First-principles data

Within r2SCAN+rVV10 with HSE06 band edges, SnS/WSi₂N₄ bilayer (remark: this method failed a lab check: barrier for holes) is found to have a valence band offset (WSi₂N₄ relative to SnS) of -0.702 eV.